We ran r2SCAN on r2SCAN+rVV10 geometries on a T-phase (P42/nmc) Hf0.5Zr0.5O2 (112) film with 5 layers of metal ions and vacuum on both sides (indices based on a 3.6 × 3.6 × 5.2 Å unit cell, layered Hf/Zr ordering, bare surfaces) (remark: not checked against measurements; the film left that phase as it relaxed, and what it became depends on the search) and found that its surface excess energy per unit area relative to the parent crystal, averaged over both sides is 1.640 J/m2, its energy above the bulk monoclinic (P21/c) polymorph is 864.6 meV per cation and its abs(E_vac(top face) − E_vac(bottom face)) is 0.00 eV.
We ran HSE06 on r2SCAN+rVV10 geometries on a polar o-phase (Pca21) HfO2 (001) film with 6 layers of metal ions and vacuum on both sides (polar c axis, 2 H2O adsorbed on each surface per 26 Å² cell, surfaces labeled by the as-cut polarization) (remark: not checked against measurements; the film left that phase as it relaxed, and what it became depends on the search) and found that its surface excess energy per unit area relative to the parent crystal and gaseous H2O at 0 K, averaged over both sides is -0.101 J/m2 and its ΔE vs. bulk m-phase (P21/c) and free H2O at 0 K is 44.8 meV per cation.